Simulation summary

## Mg2Cd2Te3Se in C2
Meep, on r²SCAN+rVV10 with the gap of HSE06 results
efficiency of a flat lens's zone at 633 nm: 65.4 %

## GeSb12O20 (211) in I23
r2SCAN meta-GGA results
surface energy: 0.31 J/m2

## Sc6WO12 in R-3
r2SCAN meta-GGA results
bulk modulus: 181 GPa

## Ag4TeS5 in I4/m, (001) surface
r²SCAN+rVV10 results
work function: 4.88 eV

## AlTe in P63/mmc
Boltzmann equation in r²SCAN+rVV10 results
share of the lattice thermal conductivity that is tunnelling between modes at 300 K by the Boltzmann equation in r2SCAN: 0.00 %
ratio of the best direction's lattice thermal conductivity to the worst's at 300 K by the Boltzmann equation in r2SCAN: 13.74
lattice thermal conductivity in its worst direction at 300 K by the Boltzmann equation in r2SCAN: 1.75 W/(m K)
mean width of the phonons, as a share of their frequency, at 300 K by the Boltzmann equation in r2SCAN: 0.50 %
mean lattice thermal conductivity at 300 K by the Boltzmann equation in r2SCAN: 16.65 W/(m K)

## K4Nb3O10 in I4/mmm
r2SCAN meta-GGA results
volume: 14.0 Å³/atom

## Sr5Al5Si in P-6m2, (0001) surface
r2SCAN meta-GGA results
surface energy: 0.59 J/m2

## CuNpTe2 in P21/c
r2SCAN meta-GGA results
formation energy: -0.92 eV/atom

## Hf2CuAl3 in R-3m
vdW-DF-cx results
volume: 16.3 Å³/atom

## SiSe2 in P21/c
r²SCAN+rVV10 results
bulk modulus: 15 GPa

## CaV2O4 in P21/c
r²SCAN+U results
bulk modulus: 183 GPa

## Ta4BeAl in P4/mcc
r2SCAN meta-GGA results
calculated band gap: 0.00 eV